DFT results

bare TiN(100), reaction Ru(EtCp)2 → C14H17Ru* + H* (by C-H scission, on the surface's metal atoms; Ru(EtCp)2 = bis(ethylcyclopentadienyl)ruthenium) at a full inhibitor layer of diethyl sulfide (bound by Et2S → C2H5S* + C2H5*; 2.2 per nm²), less one molecule per cell,, 1.78 nm² cell, gas at 10 Pa by transition-state theory on rev-vdW-DF2//r2SCAN+rVV10 (remark: not checked against measurements; assumes that the H is carried off; no saddle was found; other bonds change too; the inhibitors move aside, over an unknown barrier; the products lie above the transition state; with estimated vibrations) => log10 of the net rate per site in s⁻¹, ignoring competing reactions (150 °C) -2.5, log10 of the net rate per site in s⁻¹, ignoring competing reactions (250 °C) -2.2, log10 of the net rate per site in s⁻¹, ignoring competing reactions (350 °C) -2.0
bare amorphous HfO2, reaction Mo(CO)6 → Mo(CO)5* + CO, 1.19 nm² cell, gas at 10 Pa by transition-state theory on r2SCAN+rVV10 (remark: this method missed its lab check on sticking probabilities; one patch of a glass that a learned potential made) => log10 of the net rate per site in s⁻¹, ignoring competing reactions (150 °C) 1.1, log10 of the net rate per site in s⁻¹, ignoring competing reactions (250 °C) 0.8, log10 of the net rate per site in s⁻¹, ignoring competing reactions (350 °C) 0.5, log10 of the net rate per site in s⁻¹, ignoring competing reactions (450 °C) 0.3
bare tungsten(110), reaction Mo(cht)(CO)3 → Mo(cht)(CO)2* + CO* (Mo(cht)(CO)3 = tricarbonyl(cycloheptatriene)molybdenum) at a full inhibitor layer of butanal (bound by butanal → C4H7O* + ½ H2; 4.0 per nm²), less one molecule per cell,, 1.48 nm² supercell, gas pressure 10 Pa by transition-state theory on r2SCAN+rVV10 (remark: not checked against measurements; a higher saddle may lie on the way; a spectator ligand has slipped on or left its metal; from a constrained structure, not a true saddle; the inhibitors move aside, over an unknown barrier; the product can fall back, so it assumes a further step that takes 1 s; with estimated vibrations) => log10 of the net rate per site in s⁻¹, ignoring competing reactions (150 °C) 0.7, log10 of the net rate per site in s⁻¹, ignoring competing reactions (250 °C) 0.5, log10 of the net rate per site in s⁻¹, ignoring competing reactions (350 °C) 0.3
bare ruthenium(0001), reaction HfCp(NMe2)3 → Hf(C5H5)(NMe2)2* + NMe2* (HfCp(NMe2)3 = (cyclopentadienyl)tris(dimethylamido)hafnium) at a full inhibitor layer of butyl(dimethylamino)dimethylsilane (bound by SiMe2(nBu)(NMe2) → SiC8H20N* + ½ H2; 1.9 per nm²), 1.57 nm² supercell, gas pressure 10 Pa by transition-state theory on rev-vdW-DF2//r2SCAN+rVV10 (remark: not checked against measurements; a product has no bond to the surface, and might desorb; other bonds change too; the inhibitors move aside, over an unknown barrier; the product can fall back, so it assumes a further step that takes 1 s; with estimated vibrations) => log10 of the net rate per site in s⁻¹, ignoring competing reactions (150 °C) -31.3, log10 of the net rate per site in s⁻¹, ignoring competing reactions (250 °C) -26.9, log10 of the net rate per site in s⁻¹, ignoring competing reactions (350 °C) -25.4